Relaxed structures from a DFT study of an S vacancy near the interface of amorphous SiO2 on monolayer MoS2

They can include metastable forms and reference structures, such as a clean host or a free molecule. Learned potentials proposed many of the starting structures, and made any amorphous part.

A periodic cell (H16Mo32O172S63Si82, charge +1, net moment 1 μB), relaxed in HSE06+D3(BJ):
365
Lattice="12.6898 10.9897 0 -12.6898 10.9897 0 0 0 22.2049" pbc="T T T"
S -0.765 2.764 1.495
S -5.517 5.533 1.546
S -2.332 5.536 1.532
S 0.853 5.564 1.503
S 3.969 5.556 1.509
S -7.099 8.293 1.54
S -3.92 8.295 1.539
S -0.76 8.289 1.547
S 5.571 8.294 1.546
S 8.747 8.296 1.54
S -5.517 11.033 1.542
S -2.343 11.031 1.54
S 7.156 11.037 1.546
S 10.329 11.026 1.538
S -11.897 11.052 1.504
S -8.671 11.053 1.503
S -7.104 13.755 1.503
S -3.933 13.774 1.536
S -0.761 13.788 1.539
S 2.407 13.797 1.546
S 5.583 13.789 1.547
S 8.754 13.774 1.537
S -5.537 16.517 1.539
S -2.351 16.531 1.539
S 0.824 16.544 1.541
S 3.997 16.536 1.546
S -0.779 19.279 1.543
S 2.407 2.798 1.552
S 2.42 8.299 1.584
S 0.825 11.043 1.552
S 3.988 11.045 1.55
S 2.42 19.292 1.569
Mo 0.813 1.876 3.026
Mo -0.726 4.609 3.039
Mo 2.408 4.633 3.032
Mo -8.685 12.868 3.025
Mo -3.919 4.615 3.071
Mo -5.504 7.373 3.068
Mo -2.34 7.367 3.075
Mo 0.822 7.368 3.088
Mo 3.997 7.362 3.09
Mo 7.163 7.367 3.067
Mo -7.11 10.13 3.078
Mo -3.933 10.115 3.078
Mo -0.76 10.119 3.084
Mo 2.409 10.137 3.099
Mo 5.572 10.126 3.088
Mo 8.741 10.115 3.079
Mo -10.281 10.175 3.054
Mo -5.522 12.866 3.077
Mo -2.349 12.866 3.077
Mo 0.823 12.877 3.083
Mo 3.995 12.879 3.082
Mo 7.17 12.869 3.083
Mo 10.343 12.863 3.072
Mo -7.147 15.592 3.051
Mo -3.94 15.605 3.071
Mo -0.766 15.626 3.074
Mo 2.408 15.628 3.085
Mo 5.584 15.619 3.084
Mo -2.362 18.363 3.077
Mo 0.813 18.375 3.08
Mo 4.007 18.368 3.081
Mo -0.768 21.113 3.076
S -0.714 2.798 4.563
S -5.502 5.541 4.61
S -2.318 5.521 4.592
S 0.845 5.495 4.593
S 3.967 5.491 4.596
S -7.09 8.286 4.598
S -3.928 8.279 4.612
S -0.766 8.283 4.622
S 2.409 8.291 4.627
S 5.592 8.277 4.606
S 8.739 8.279 4.613
S -5.519 11.036 4.615
S -2.356 11.029 4.604
S 0.816 11.05 4.63
S 7.163 11.039 4.623
S 10.325 11.027 4.598
S -11.853 11.089 4.589
S -8.716 11.098 4.582
S 3.994 11.06 4.624
S -7.154 13.776 4.588
S -3.935 13.781 4.616
S -0.764 13.801 4.599
S 2.408 13.795 4.622
S 5.584 13.789 4.623
S 8.766 13.782 4.616
S -5.546 16.511 4.594
S -2.363 16.528 4.609
S 0.815 16.544 4.619
S 3.998 16.54 4.622
S -0.773 19.283 4.616
S 2.41 19.317 4.6
H -7.906 8.835 6.81
H 4.812 8.761 6.869
O -1.478 1.407 7.073
O -1.57 12.389 7.101
O 4.592 9.58 7.316
O -8.084 9.667 7.253
H 10.764 11.629 7.433
H -1.917 11.578 7.477
H -0.72 17.787 7.476
H -0.686 6.841 7.551
O -1.676 3.989 7.676
H -2.489 8.301 7.718
O -3.035 9.102 7.729
O 9.647 9.097 7.709
O -1.708 14.969 7.681
H -2.495 19.286 7.704
O -1.585 6.669 7.834
O -1.605 17.648 7.818
O 0.671 2.757 7.922
O 0.629 13.72 7.912
Si -0.958 2.589 8.04
O -5.52 9.836 7.994
O 7.167 9.843 7.987
Si -1 13.564 8.045
Si -7.06 10.099 8.425
Si 5.631 10.101 8.437
Si -1.825 5.275 8.658
Si -4.298 9.067 8.736
Si 8.392 9.074 8.725
O -7.385 11.645 8.742
O 5.281 11.654 8.686
Si -1.843 16.262 8.654
O -9.572 13.126 8.882
O 3.088 13.118 8.861
O -4.693 7.556 9.144
O 7.992 7.567 9.145
Si 1.564 2.328 9.219
O -3.334 5.327 9.21
Si 1.535 13.306 9.203
O -3.348 16.324 9.216
O -6.038 5.368 9.497
Si -8.114 12.828 9.543
Si 4.549 12.82 9.513
O -7.168 14.121 9.462
O 5.481 14.124 9.452
O -6.054 16.385 9.508
O -1.286 2.226 9.599
O -1.302 13.216 9.613
O 0.925 0.906 9.737
O 0.905 11.886 9.738
O -0.676 5.121 9.777
Si -4.636 6.1 9.805
O -7.258 9.213 9.751
O 5.485 9.288 9.817
O -0.69 16.112 9.771
Si -4.644 17.104 9.811
O -3.974 9.842 10.11
O 8.73 9.853 10.092
O 4.077 5.128 10.275
Si -7.134 15.492 10.309
Si 5.548 15.493 10.297
O 4.091 16.167 10.266
Si -0.542 1.05 10.44
O 1.315 3.445 10.382
O 1.667 6.035 10.443
O -1.516 10.74 10.408
O 11.186 10.744 10.404
Si -0.556 12.039 10.447
O 1.297 14.427 10.365
O 1.659 17.01 10.441
Si 0.598 4.856 10.726
O 3.694 7.633 10.719
Si 0.584 15.838 10.717
O 3.625 18.654 10.779
Si 4.529 8.941 11.05
Si -8.176 8.951 11.034
Si -3.013 10.698 11.045
Si 9.687 10.701 11.037
Si 3.149 6.178 11.06
O -3.584 12.221 11.142
O 9.117 12.224 11.136
O 4.397 12.515 11.092
O -8.277 12.56 11.127
Si 3.132 17.172 11.071
O 3.46 10.124 11.299
O -9.205 10.17 11.27
O -4.543 6.044 11.418
O -4.547 17.045 11.424
O -6.811 15.345 11.895
O 5.867 15.335 11.883
O -0.24 1.442 11.98
O -2.108 5.959 12.009
O -0.249 12.432 11.986
O -2.113 16.959 12.008
Si -8.937 11.503 12.147
Si 3.741 11.479 12.136
O -3.515 3.647 12.209
O -3.516 14.642 12.204
O 0.199 4.982 12.304
O -7.185 8.796 12.307
O 5.485 8.763 12.347
O 0.187 15.963 12.297
Si -3.518 5.268 12.384
Si -4.066 13.131 12.393
O 7.003 13.135 12.437
Si 8.622 13.126 12.389
Si -3.52 16.263 12.384
O -2.982 10.075 12.543
O 0.751 10.054 12.518
O 9.707 10.073 12.533
O -5.685 13.14 12.451
O 0.766 21.041 12.519
O 3.121 5.939 12.667
O -10.325 12.12 12.677
O 2.361 12.113 12.668
O 3.107 16.904 12.675
O -0.158 7.597 12.762
O -0.151 18.584 12.761
Si -0.789 6.122 12.92
Si -11.849 11.635 12.882
Si 0.835 11.636 12.883
Si -0.79 17.111 12.917
Si -6.609 14.295 13.098
Si 6.076 14.287 13.086
O -7.923 11.068 13.333
O 4.77 11.068 13.319
Si 0.701 8.755 13.473
Si -6.896 9.826 13.527
Si 5.786 9.823 13.539
O 7.303 10.338 13.54
O -5.385 10.354 13.544
Si 0.708 19.741 13.473
O 2.21 8.194 13.705
O -3.592 12.314 13.728
O 9.089 12.305 13.723
O -8.001 13.774 13.746
O 4.684 13.766 13.735
O 2.214 19.174 13.709
Si -3.828 10.697 13.792
Si 8.859 10.688 13.784
O -3.794 5.586 13.931
O -3.793 16.575 13.932
Si 2.779 6.714 14.043
Si 2.775 17.691 14.049
O 0.422 0.864 14.415
O 0.427 11.854 14.418
O -5.798 14.913 14.365
O 6.889 14.908 14.351
O -1.263 5.984 14.464
O -1.263 16.973 14.461
O 1.613 5.981 14.92
O 4.146 6.816 14.913
O -7.151 9.061 14.911
O 5.526 9.088 14.939
O 0.074 9.27 14.888
O 1.609 16.966 14.931
O 4.144 17.793 14.915
O 0.077 20.258 14.885
Si -2.764 6.037 15.084
Si -2.762 17.024 15.084
O -3.321 10.073 15.173
O 9.369 10.066 15.164
Si 4.095 13.832 15.247
O 2.846 3.83 15.264
Si -8.59 13.84 15.257
O 2.839 14.808 15.256
O -3.339 7.471 15.54
O -3.339 18.456 15.545
Si 0.294 10.726 15.569
Si 0.293 21.716 15.566
Si -7.862 7.946 15.825
Si 4.823 7.952 15.835
O -9.067 12.393 15.775
O 3.623 12.385 15.77
Si 6.791 14.669 15.95
Si 1.818 4.803 16.015
Si -5.895 14.672 15.963
Si 1.819 15.782 16.019
O -2.743 5.006 16.324
Si -3.435 8.9 16.27
Si 9.253 8.899 16.268
O -7.464 14.427 16.272
O 5.222 14.424 16.258
O -2.741 15.993 16.324
O -11.021 10.713 16.401
O 1.669 10.708 16.404
O -5.063 13.347 16.415
O 7.623 13.345 16.405
O 0.532 3.92 16.49
O -0.893 11.191 16.513
O 11.796 11.191 16.51
O 0.53 14.902 16.497
O -9.005 8.68 16.7
O 3.674 8.667 16.719
O -5.292 4.91 16.818
O -5.288 15.901 16.832
O -6.75 7.386 16.878
O 5.94 7.385 16.88
Si -9.991 11.815 16.963
Si 2.701 11.811 16.962
O -4.829 9.129 17.088
O 7.859 9.13 17.085
O -2.172 8.923 17.258
O -2.175 19.918 17.257
O 2.443 5.437 17.375
O 2.453 16.407 17.378
Si -3.816 4.9 17.528
Si -3.807 15.89 17.534
O -3.055 12.098 17.579
O 9.633 12.101 17.569
O 1.901 2.017 17.698
O 1.905 13.002 17.699
Si -4.295 13.082 17.828
Si 8.389 13.08 17.818
Si 0.634 3.022 17.862
Si -6.012 8.39 17.935
Si 6.68 8.39 17.936
Si -1.505 11.807 17.863
Si 11.182 11.812 17.856
Si 0.637 14.005 17.869
O -9.054 11.037 18.018
O 3.64 11.034 18.018
Si -8.829 9.438 18.12
Si 3.86 9.435 18.131
O -0.695 2.181 18.21
O -0.691 13.164 18.219
O -3.707 3.511 18.342
O -3.697 14.502 18.349
O -3.506 6.118 18.512
O -7.242 9.298 18.529
O 5.449 9.294 18.535
O -3.492 17.109 18.516
O -0.026 8.496 18.737
Si -1.539 9.08 18.731
H 6.789 11.796 18.745
O -0.026 19.498 18.73
Si -1.539 20.078 18.729
H -5.892 11.797 18.759
O 7.38 12.521 18.948
Si 2.11 5.241 18.961
O -1.426 10.68 19.035
O 11.26 10.689 19.033
O -5.306 12.528 18.959
Si 2.111 16.224 18.965
O 0.999 4.047 19.062
O -9.962 8.83 19.095
O 2.727 8.837 19.114
O 1.004 15.028 19.069
O -5.273 7.796 19.242
O 7.423 7.793 19.239
H 4.025 4.204 19.445
H 4.001 15.169 19.507
O 1.511 6.578 19.605
Si 1.315 8.179 19.601
O 1.503 17.567 19.588
Si 1.315 19.168 19.589
Si -3.801 7.222 19.651
O -2.585 8.302 19.709
Si -3.795 18.215 19.651
O -2.582 19.299 19.71
O 3.458 4.895 19.787
O 3.453 15.895 19.804
O -3.874 6.584 21.128
O 0.976 8.753 21.069
O -3.869 17.58 21.13
O 0.985 19.74 21.06
H -4.646 6.067 21.362
H -4.637 17.054 21.358
H 1.678 8.72 21.724
H 1.673 19.653 21.725

A periodic cell (H16Mo32O172S63Si82), relaxed in HSE06+D3(BJ):
365
Lattice="12.6898 10.9897 0 -12.6898 10.9897 0 0 0 22.2049" pbc="T T T"
S 2.374 2.799 1.436
S -0.782 2.77 1.476
S -5.552 5.533 1.537
S -2.373 5.538 1.519
S 0.821 5.546 1.485
S 3.935 5.539 1.487
S -7.136 8.294 1.527
S -3.958 8.296 1.533
S -0.794 8.281 1.541
S 5.541 8.286 1.535
S 8.723 8.297 1.533
S -5.554 11.035 1.524
S -2.377 11.027 1.536
S 0.789 11.035 1.549
S 3.957 11.037 1.544
S 7.128 11.034 1.538
S 10.304 11.029 1.524
S -11.917 11.062 1.483
S -8.717 11.063 1.477
S -7.15 13.761 1.479
S -3.967 13.773 1.526
S -0.795 13.782 1.536
S 2.375 13.788 1.542
S 5.554 13.783 1.541
S 8.728 13.773 1.528
S -5.556 16.522 1.519
S -2.376 16.531 1.533
S 0.793 16.536 1.535
S 3.964 16.527 1.538
S -0.805 19.282 1.533
S 2.386 19.28 1.549
S 2.385 8.289 1.57
Mo 0.838 1.908 2.984
Mo -0.761 4.609 3.018
Mo 2.377 4.567 2.99
Mo -10.314 10.17 3.026
Mo -8.773 12.9 2.978
Mo -7.174 15.593 3.023
Mo -3.952 4.615 3.062
Mo 3.958 7.345 3.068
Mo -5.543 7.375 3.06
Mo -2.377 7.364 3.067
Mo 0.796 7.352 3.07
Mo 7.137 7.364 3.056
Mo -7.152 10.144 3.052
Mo -3.974 10.116 3.068
Mo -0.795 10.11 3.081
Mo 2.376 10.124 3.09
Mo 5.543 10.118 3.078
Mo 8.718 10.116 3.069
Mo -5.571 12.865 3.054
Mo -2.387 12.863 3.071
Mo 0.79 12.868 3.079
Mo 3.964 12.871 3.076
Mo 7.144 12.866 3.075
Mo 10.328 12.862 3.054
Mo -3.972 15.605 3.059
Mo -0.797 15.621 3.068
Mo 2.377 15.621 3.079
Mo 5.551 15.615 3.076
Mo -2.386 18.366 3.069
Mo 0.785 18.373 3.068
Mo 3.97 18.365 3.066
Mo -0.79 21.126 3.057
S -0.707 2.803 4.541
S -5.537 5.541 4.6
S -2.348 5.515 4.579
S 0.827 5.457 4.569
S 3.925 5.452 4.569
S -7.135 8.301 4.579
S -3.967 8.281 4.603
S -0.791 8.264 4.613
S 2.378 8.27 4.614
S 5.552 8.259 4.59
S 8.713 8.28 4.603
S -5.57 11.044 4.599
S -2.396 11.024 4.597
S 0.785 11.037 4.624
S 3.963 11.048 4.614
S 7.136 11.034 4.612
S 10.309 11.033 4.586
S -11.857 11.117 4.563
S -8.776 11.128 4.552
S -7.225 13.784 4.559
S -3.986 13.778 4.602
S -0.8 13.796 4.593
S 2.378 13.787 4.616
S 5.557 13.784 4.614
S 8.751 13.778 4.604
S -5.581 16.507 4.576
S -2.394 16.528 4.598
S 0.784 16.543 4.611
S 3.966 16.539 4.612
S -0.794 19.297 4.604
S 2.379 19.322 4.582
H 4.902 8.864 6.735
H -7.803 8.95 6.671
O -1.469 1.384 7.071
O -1.564 12.364 7.106
H -0.837 6.705 7.244
O -8.06 9.68 7.242
O 4.616 9.581 7.307
H -0.831 17.686 7.253
H 10.772 11.601 7.417
H -1.904 11.545 7.469
O -1.679 3.969 7.672
H -2.467 8.312 7.721
O 9.672 9.112 7.733
O -1.71 14.948 7.681
H -2.477 19.298 7.702
O -1.621 6.643 7.794
O -3.006 9.117 7.756
O -1.627 17.625 7.786
O 0.673 2.745 7.919
O 0.631 13.706 7.912
Si -0.955 2.57 8.027
O -5.502 9.838 8.005
O 7.185 9.85 8
Si -0.999 13.544 8.04
Si -7.047 10.097 8.419
Si 5.642 10.098 8.433
Si -1.829 5.261 8.64
Si -1.845 16.249 8.639
Si -4.282 9.067 8.742
Si 8.406 9.075 8.732
O 5.291 11.649 8.708
O -7.369 11.638 8.772
O -9.566 13.12 8.891
O 3.093 13.114 8.868
O -4.675 7.552 9.141
O 8.006 7.565 9.142
Si 1.567 2.323 9.214
O -3.328 5.314 9.228
Si 1.539 13.302 9.203
O -3.342 16.315 9.228
O -6.035 5.371 9.498
Si -8.108 12.826 9.549
Si 4.554 12.819 9.519
O -7.165 14.122 9.468
O 5.483 14.125 9.457
O -6.051 16.386 9.509
O -1.282 2.216 9.593
O -1.298 13.207 9.614
O 0.932 0.902 9.743
O -7.259 9.2 9.74
O 0.914 11.882 9.748
O -0.68 5.124 9.765
Si -4.63 6.097 9.803
O 5.483 9.278 9.81
O -0.692 16.113 9.761
Si -4.639 17.102 9.808
O -3.971 9.832 10.128
O 8.733 9.842 10.112
O 4.08 5.132 10.28
Si -7.132 15.494 10.308
Si 5.551 15.496 10.297
O 4.093 16.17 10.27
Si -0.537 1.047 10.437
O 1.314 3.445 10.374
O 1.667 6.034 10.443
O -1.509 10.734 10.419
O 11.193 10.738 10.411
O 1.297 14.428 10.36
O 1.659 17.011 10.441
Si -0.551 12.034 10.45
Si 0.593 4.856 10.711
O 3.686 7.636 10.735
Si 0.581 15.839 10.706
O 3.622 18.656 10.794
Si 4.531 8.941 11.046
Si -8.171 8.952 11.026
Si 9.695 10.698 11.043
Si 3.146 6.177 11.062
Si -3.006 10.694 11.052
O -3.578 12.217 11.146
O 9.123 12.222 11.14
O 4.4 12.523 11.101
O -8.272 12.569 11.138
Si 3.13 17.172 11.072
O 3.467 10.129 11.298
O -9.195 10.175 11.266
O -4.547 6.046 11.42
O -4.549 17.047 11.423
O -6.808 15.347 11.896
O 5.869 15.337 11.884
O -0.237 1.44 11.979
O -2.111 5.966 12.006
O -0.245 12.431 11.99
O -2.114 16.963 12.005
Si -8.932 11.504 12.148
Si 3.746 11.482 12.139
O -3.512 3.649 12.208
O -3.514 14.643 12.202
O 0.194 4.979 12.292
O -7.176 8.8 12.299
O 5.49 8.766 12.342
O 0.184 15.963 12.288
Si -3.518 5.27 12.38
O -5.682 13.139 12.448
Si -4.063 13.131 12.392
O 7.006 13.135 12.433
Si 8.626 13.127 12.387
Si -3.52 16.265 12.379
O 0.757 10.052 12.521
O 9.718 10.078 12.544
O 0.772 21.039 12.518
O -2.974 10.078 12.554
O 3.116 5.933 12.67
O -10.322 12.117 12.68
O 2.365 12.111 12.676
O 3.102 16.899 12.677
O -0.153 7.596 12.761
O -0.149 18.584 12.758
Si -0.788 6.12 12.912
Si -11.846 11.634 12.879
Si 0.839 11.635 12.886
Si -0.79 17.11 12.909
Si -6.607 14.293 13.095
Si 6.079 14.286 13.084
O -7.922 11.065 13.337
O 4.773 11.067 13.323
Si 0.704 8.753 13.474
Si -6.892 9.825 13.523
Si 5.791 9.822 13.536
O 7.306 10.341 13.536
O -5.382 10.358 13.545
Si 0.709 19.74 13.471
O 2.212 8.192 13.71
O -3.592 12.319 13.732
O 9.088 12.31 13.727
O -7.998 13.772 13.746
O 4.688 13.765 13.735
O 2.213 19.171 13.714
Si -3.825 10.702 13.796
Si 8.861 10.693 13.787
O -3.793 5.586 13.928
O -3.793 16.574 13.928
Si 2.781 6.71 14.046
Si 2.775 17.686 14.05
O 6.893 14.903 14.349
O 0.423 0.862 14.412
O 0.428 11.851 14.421
O -5.794 14.908 14.363
O -1.26 5.982 14.457
O -1.262 16.974 14.455
O 1.618 5.981 14.93
O 4.151 6.814 14.911
O -7.142 9.052 14.904
O 5.537 9.082 14.935
O 0.075 9.267 14.888
O 1.612 16.962 14.938
O 4.147 17.789 14.914
O 0.076 20.258 14.883
Si -2.76 6.038 15.079
Si -2.761 17.026 15.079
O -3.322 10.079 15.179
O 9.364 10.071 15.17
Si 4.099 13.83 15.247
O 2.852 3.83 15.267
Si -8.587 13.836 15.258
O 2.843 14.806 15.259
O -3.334 7.474 15.533
O -3.338 18.459 15.537
Si 0.297 10.722 15.57
Si 0.292 21.715 15.563
Si -7.858 7.942 15.821
Si 4.83 7.949 15.833
O -9.068 12.39 15.773
O 3.626 12.382 15.769
Si 6.796 14.665 15.948
Si 1.825 4.801 16.023
Si -5.89 14.667 15.961
Si 1.824 15.778 16.025
O -2.739 5.008 16.318
Si -3.434 8.9 16.27
Si 9.253 8.898 16.268
O -7.458 14.418 16.271
O 5.227 14.419 16.257
O -2.738 15.994 16.318
O -11.023 10.711 16.399
O 1.674 10.704 16.402
O -5.056 13.344 16.414
O 7.629 13.342 16.404
O 0.536 3.916 16.493
O -0.889 11.189 16.515
O 11.794 11.193 16.504
O 0.535 14.898 16.501
O -9 8.683 16.692
O 3.682 8.668 16.714
O -5.288 4.907 16.813
O -5.284 15.898 16.827
O -6.748 7.381 16.876
O 5.944 7.381 16.879
Si -9.991 11.812 16.962
Si 2.706 11.806 16.962
O -4.829 9.123 17.085
O 7.861 9.125 17.088
O -2.172 8.924 17.256
O -2.172 19.917 17.25
O 2.449 5.428 17.385
O 2.459 16.4 17.384
Si -3.811 4.9 17.524
Si -3.803 15.891 17.529
O -3.051 12.096 17.58
O 9.633 12.095 17.575
O 1.902 2.013 17.699
O 1.908 12.996 17.698
Si -4.288 13.082 17.828
Si 8.393 13.08 17.82
Si 0.636 3.018 17.865
Si -6.011 8.385 17.935
Si 6.682 8.384 17.94
Si -1.501 11.802 17.866
Si 11.184 11.807 17.856
Si 0.642 14 17.872
O -9.053 11.033 18.015
O 3.645 11.031 18.016
Si -8.828 9.433 18.117
Si 3.862 9.431 18.131
O -0.694 2.177 18.207
O -0.687 13.159 18.221
O -3.699 3.512 18.335
O -3.688 14.503 18.342
O -3.504 6.122 18.503
O -7.241 9.294 18.525
O 5.45 9.288 18.535
O -3.49 17.114 18.505
O -0.023 8.494 18.721
Si -1.536 9.074 18.73
O -0.021 19.488 18.708
Si -1.533 20.069 18.723
H -5.876 11.793 18.773
H 6.809 11.786 18.768
Si 2.109 5.235 18.973
O -1.424 10.675 19.037
O 11.269 10.68 19.027
O -5.3 12.534 18.96
O 7.38 12.532 18.951
Si 2.115 16.22 18.973
O 0.999 4.04 19.066
O -9.962 8.822 19.084
O 2.726 8.832 19.105
O 1.01 15.02 19.072
O -5.272 7.792 19.241
O 7.425 7.789 19.242
H 3.959 4.124 19.562
O 1.509 6.578 19.6
Si 1.313 8.178 19.598
H 3.97 15.126 19.576
O 1.504 17.564 19.586
Si 1.314 19.165 19.584
Si -3.802 7.216 19.653
O -2.583 8.295 19.704
Si -3.791 18.209 19.653
O -2.577 19.292 19.7
O 3.449 4.895 19.809
O 3.454 15.894 19.816
O 0.966 19.748 21.041
O -3.869 6.572 21.122
O 0.961 8.76 21.055
O -3.854 17.566 21.123
H -4.66 6.108 21.401
H -4.643 17.102 21.406
H 1.62 19.642 21.74
H 1.62 8.675 21.75
